First-principles data

Ga6YLa5 (Cmmm, No. 65) by r²SCAN -> hyperbolic bandwidth 0.00 eV, average interband ε₂ between 800 and 2500 nm 37
AgPd2 (I4/mmm, No. 139) by r²SCAN -> hyperbolic bandwidth 0.00 eV, average interband ε₂ between 800 and 2500 nm 37